[r²SCAN ΔSCF on r²SCAN+rVV10 geometries] bare θ-TaN(0001), ending in Ta, Cl atom (in Cl2Mo; bonded to Mo) of reacted MoCl5 (split into Cl2Mo (on Ta) and 3 × Cl (on Ta)), coverage 1.12 per nm² (remark: not checked against measurements; the surface is metastable, as it has a lower form; other products may be lower): BE(Cl 2p3/2) + Φ(adsorbate-free surface) − BE(Cl 2p3/2, Cl bonded to H in HCl gas) = -4.40 eV, Cl 2p3/2 BE shift, initial-state part (adsorbate-free surface WF added, reference: Cl bonded to H in gas-phase HCl) = -0.57 eV, Cl 2p3/2 BE shift due to final-state effects, referenced to Cl bound to H in HCl vapor (WF of the adsorbate-free surface added to the BE) = -3.83 eV
[PBEsol ΔSCF on r²SCAN+rVV10 geometries] amorphous HfO2 with 6.7 OH per nm², Cl atom (bonded to Nb; Cl-Nb 2.32 Å; one of 3 alike) of intact adsorbed NbCl5, coverage 0.84 per nm² (remark: not checked against measurements; one small patch, and a learned potential made the glass; a bond of the surface opens): Cl 2p3/2 BE shift from the 5-atom average of Cl bonded to Nb in gas-phase NbCl₅ = -3.08 eV
[RPBE ΔSCF on r²SCAN+rVV10 geometries] bare Pnma-NiSi(010) (shortest cell edge along b), Cl atom (bonded to Si) of intact adsorbed SiCl2, coverage = 0.89/nm2 (remark: not checked against measurements; the thin slab distorts; the surface is metastable, as it has a lower form; at best metastable, as a reacted form is lower): BE(Cl 2p3/2) + Φ(adsorbate-free surface) − BE(Cl 2p3/2, Cl bonded to Si in SiCl₂ gas) = -2.37 eV
[r²SCAN ΔSCF on r²SCAN+rVV10 geometries] Mo(110) slab with a p(2×1) array of O adatoms in threefold-coordinated hollows (½ monolayer), Cl atom (bonded to Hf, and to 2 Mo of the surface) of intact adsorbed HfCp2Cl2, coverage = 0.89/nm2 (remark: not checked against measurements): core-level Cl 2p3/2 binding-energy shift (relative to Cl bonded to Hf in gaseous HfCp2Cl2, after adding the adsorbate-free surface's work function) = -0.13 eV, initial-state part of the Cl 2p3/2 shift (relative to Cl bonded to Hf in gaseous HfCp2Cl2, after adding the adsorbate-free surface's work function) = 2.23 eV, final-state (screening) part of the Cl 2p3/2 shift (relative to Cl bonded to Hf in gaseous HfCp2Cl2, after adding the adsorbate-free surface's work function) = -2.36 eV
[r²SCAN ΔSCF on r²SCAN+rVV10 geometries] bare Co(0001), Cl atom (in Cl4Ta; bonded to Ta, and to 2 Co of the surface; one of 2 alike) of the adsorbed product of the step TaCl5 → TaCl4* + Cl*, coverage 1.19 per nm² (remark: not checked against measurements; the product may have lower forms): ΔEB(Cl 2p3/2) + Φ(adsorbate-free surface), relative to the average over 5 Cl bonded to Ta in gaseous TaCl₅ = -1.93 eV, initial-state part of the Cl 2p3/2 shift (relative to Cl bonded to Ta in gaseous TaCl5, a mean over 5 such atoms, after adding the adsorbate-free surface's work function) = 0.52 eV, final-state (screening) part of the Cl 2p3/2 shift (relative to Cl bonded to Ta in gaseous TaCl5, a mean over 5 such atoms, after adding the adsorbate-free surface's work function) = -2.45 eV
[RPBE ΔSCF on r²SCAN+rVV10 geometries] adsorbate-free Rh (111) facet, Cl atom (in Cl4Ta; bonded to Ta) of the adsorbed product of the step TaCl5 → TaCl4* + Cl*, coverage = 1.01/nm2 (remark: not checked against measurements; the product may have lower forms): ΔEB(Cl 2p3/2) + Φ(adsorbate-free surface), relative to the average over 5 Cl bonded to Ta in gaseous TaCl₅ = -2.48 eV
[HSE06 ΔSCF on r²SCAN+rVV10 geometries] pristine β-Si₃N₄(0001), Cl atom (in Cl4Si2; bonded to Si) of reacted Si2Cl6 (split into Cl4Si2 (on N and Si) and 2 × Cl (on Si)), coverage = 0.67/nm2 (remark: not checked against measurements; the surface is metastable, as it has a lower form; other products may be lower): Cl 2p3/2 binding energy shift relative to Cl bonded to Si in gas-phase Si₂Cl₆ = -0.83 eV
[HSE06 ΔSCF on r²SCAN+rVV10 geometries] hydroxylated m-ZrO₂(1̄11) at a bridging OH coverage of 4.5 nm⁻², Cl atom (bonded to Si) of intact adsorbed SiCl4, coverage = 0.75/nm2 (remark: not checked against measurements; partly dissociated, with a bond stretched by over 18%; a bond of the surface opens): Cl 2p3/2 binding energy shift relative to Cl bonded to Si in gas-phase SiCl₄ = -3.47 eV
[r²SCAN ΔSCF on r²SCAN+rVV10 geometries] adsorbate-free Pt (111) facet, Cl atom (bonded to 3 Pt of the surface; one of 2 alike) of the adsorbed product of the step TiCl3* → TiCl2* + Cl* (earlier: TiCl4 dissociates at its bond to Cl), coverage = 0.94/nm2 (remark: not checked against measurements; the program warned about the relaxation's electronic state; the product may have lower forms): BE(Cl 2p3/2) + Φ(adsorbate-free surface) − BE(Cl 2p3/2, Cl bonded to Ti in TiCl₄ gas) = -1.93 eV, Cl 2p3/2 BE shift, initial-state part (adsorbate-free surface WF added, reference: Cl bonded to Ti in gas-phase TiCl₄) = 1.29 eV, Cl 2p3/2 BE shift due to final-state effects, referenced to Cl bound to Ti in TiCl₄ vapor (WF of the adsorbate-free surface added to the BE) = -3.22 eV
[PBEsol ΔSCF on r²SCAN+rVV10 geometries] Si(111), with one H on each top Si atom, Cl atom (in ClOS; bonded to S) of reacted SOCl2 (split into ClOS (on Si) and Cl (on Si)), coverage 0.87 per nm² (remark: not checked against measurements; other products may be lower; less sure, as electrons probably drifted into a level that the hole pulls down): Cl 2p3/2 binding energy shift relative to Cl bonded to S in gas-phase SOCl₂ = -1.84 eV
[PBEsol ΔSCF on r²SCAN+rVV10 geometries] (0001) face of AlN with three quarters of its outermost aluminum atoms bound to OH and the remainder to H₂O, Cl atom (bonded to Si; accepting 2 H bonds from O; one of 2 alike) of intact adsorbed SiH2Cl2, coverage = 1.00/nm2 (remark: not checked against measurements; the slab has an unscreened polarization field; the surface is metastable, as it has a lower form; at best metastable, as a reacted form is lower; a bond of the surface opens): Cl 2p3/2 binding energy shift relative to Cl bonded to Si in gas-phase SiH₂Cl₂ = -3.21 eV
[r²SCAN ΔSCF on r²SCAN+rVV10 geometries] amorphous SiO₂ with 4.1 OH groups/nm², Cl atom (in a molecule with no bond to the surface; bonded to W; one of 6 alike) of intact adsorbed WCl6, coverage = 0.69/nm2 (remark: not checked against measurements; one small patch, and a learned potential made the glass; the surface is metastable, as it has a lower form; less sure, as electrons probably drifted into a level that the hole pulls down): Cl 2p3/2 binding energy shift relative to Cl bonded to W in gas-phase WCl₆ = -0.41 eV, screening contribution to the Cl 2p3/2 binding energy shift with respect to Cl bound to W in gaseous WCl₆ = -0.70 eV
[r²SCAN ΔSCF on r²SCAN+rVV10 geometries] bare W(110), Cl atom (in Cl3Si; bonded to Si, and to W of the surface; one of 2 alike) of the adsorbed product of the step SiCl4 → SiCl3* + Cl*, coverage 0.88 per nm² (remark: not checked against measurements; the product may have lower forms): BE(Cl 2p3/2) + Φ(adsorbate-free surface) − BE(Cl 2p3/2, Cl bonded to Si in SiCl₄ gas) = -2.52 eV, Cl 2p3/2 BE shift, initial-state part (adsorbate-free surface WF added, reference: Cl bonded to Si in gas-phase SiCl₄) = 0.41 eV, Cl 2p3/2 BE shift due to final-state effects, referenced to Cl bound to Si in SiCl₄ vapor (WF of the adsorbate-free surface added to the BE) = -2.93 eV
[PBEsol ΔSCF on r²SCAN+rVV10 geometries] fluorinated wurtzite ZnO(10-10), with 11.9 F per nm², Cl atom (bonded to 2 Zn of the surface) of reacted SiMe3Cl (split into C3H9Si (on F) and Cl (on Zn)), coverage 0.75 per nm² (remark: not checked against measurements; the surface is metastable, as it has a lower form; other products may be lower): core-level shift (CLS) of Cl 2p3/2 with respect to Cl bound to Si in the free chlorotrimethylsilane molecule = -0.22 eV
[PBEsol ΔSCF on r²SCAN+rVV10 geometries] clean α-Al₂O₃(0001), Cl atom (in Cl2OW; bonded to W) of reacted WOCl4 (split into Cl2OW (on Al and O) and 2 × Cl (on Al)), coverage = 0.73/nm2 (remark: not checked against measurements; other products may be lower; less sure, as electrons probably drifted into a level that the hole pulls down): Cl 2p3/2 binding energy shift relative to Cl bonded to W in gas-phase WOCl₄ = -1.64 eV
[RPBE ΔSCF on r²SCAN+rVV10 geometries] adsorbate-free Cu (111) facet, Cl atom (bonded to 2 Al) of intact adsorbed Al2Cl6, coverage = 1.14/nm2 (remark: not checked against measurements; partly dissociated, with a bond stretched by over 18%; at best metastable, as a reacted form is lower): EB(Cl 2p3/2) + Φ(adsorbate-free surface) − EB(Cl 2p3/2 of Cl bonded to 2 Al in gas-phase Al₂Cl₆) = -2.72 eV